First-principles data

| crystal | space group | system | functional | remark | result |
|---|---|---|---|---|---|
| Ag2SiSe3 | P21/c | (010) surface, 3.4 Å film | N12 | - | electron affinity 3.45 eV |
| Co2PdPtNi8 | C2/m | - | HSE06 | doubtful | energy of formation -0.23 eV/atom |
| triclinic Mg2CuAs2O8 | P-1, no. 2 | - | PBEsol+DMFT | - | largest lasting moment of a d shell in the paramagnet 0.860 μB; largest instantaneous moment of a d shell 0.940 μB |
| (10-10) hexagonal La3AuGa3Ge2 surface | P-62m, no. 189 | 18.9 Å thick layer | r2SCAN | - | work function 2.48 eV |
| (11-20) hexagonal TaRuGe surface | P-6m2, no. 187 | 10.6 Å thick layer | PBEsol | - | density of states within about 0.2 eV of the Fermi level 0.836 states/eV per atom |
| (101) tetragonal CrAl surface | P4/nmm, no. 129 | 10.6 Å thick layer | PBEsol | - | work function 3.95 eV |
| tetragonal NiOsAl4B4 | P4/m, no. 83 | - | vdW-DF-cx | - | density of states within about 0.4 eV of the Fermi level 0.229 states/eV per atom |
| KHgC3N3S3 | P21/m | B substituting for C (site 3 of 3), 1 in 12 | r2SCAN | - | theoretical widest gap near the Fermi level 1.643 eV; theoretical gap between filled and empty levels 0.596 eV |
| monoclinic Ti5Mo5Ge3Si3 | Cm, no. 8 | neutral Mo_Ti defect (next to 3 Ge, 1 Mo and 2 Si), 32-site supercell | HSE06 | - | density of states within about 0.4 eV of the Fermi level 0.461 states/eV per atom |
| tetragonal Sc3AlAs4S16 | I-4, no. 82 | - | r2SCAN+D3(BJ)-ATM | doubtful | hole mass (harmonic mean over directions) 1.905 m_e |
| trigonal Zn3Si2GeC3S3 | P31m, no. 157 | - | PBEsol | - | volume 14.2 Å³/atom |
| tetragonal HfMnAu4 | P4/mmm, no. 123 | - | BLYP | doubtful: it includes the strain energy of another functional's geometry | energy of formation -0.23 eV/atom |
| (100) tetragonal Y5SbBi4 surface | I4/m, no. 87 | 9.8 Å thick layer | PBEsol | - | density of states within about 0.2 eV of the Fermi level 0.100 states/eV per atom |
| (100) perovskite bismuth indate surface | Pna2_1, no. 33 | 8.9 Å thick layer | HSE06 | - | theoretical band gap 3.54 eV |
| AuIn2 | Fm-3m | Hg substituting for Au, 1 in 8 | LDA | - | density of states within about 0.4 eV of the Fermi level 0.314 states/eV per atom |
| tetragonal Pt2CuAl | P4/mmm, no. 123 | Sb_Cu defect, 1 out of 8 | HSE06 | doubtful: it includes the strain energy of another functional's geometry | substitution energy 1.14 eV |